[rev-vdW-DF2] IrGe4 (P3121), Pt substituting for Ge (site 2 of 3), 1 in 24 (remark: doubtful: it includes the strain energy of another functional's geometry): substitution energy = 0.12 eV
[DFT-PBEsol] Ta₅Nb₂MoC₈ (C2/m), Bi_Ta (site 1 of 4), sublattice concentration 1/10: substitution energy = 7.70 eV